DFT results

Ag1 Al2 Co1 (P4/mmm), uniaxial [001] strain of +2%; rVV10; atomic volume 14.3 A^3/atom
SnGeS2Te2 (Pm), at 4.5 GPa; PBE+D3(BJ); atomic volume 22.2 A^3/atom